compound, system, method, remark, quadrupole coupling C_Q of ¹⁷O [MHz]
amorphous InGaZnO4 (a-InGaZnO4), "O atom (bonded to 1 Ga and 2 Zn; 3.01 Å from the defect) at an O vacancy holding one H (charge -1; as H on metal; the missing O was bonded to 1 Ga and 2 Zn; nearest metals Ga at 1.8 Å, Zn at 2.1 Å, In at 2.5 Å, Zn at 3.0 Å and Zn at 3.4 Å)", HSE06 on r2SCAN geometries, "such values missed their lab check; a learned potential made the glass; metals trap two of the electrons, and in HSE06 such forms are almost never as stable as charge +1; includes a lasting rearrangement of the glass; the sign means little, as η is near 1", 3.66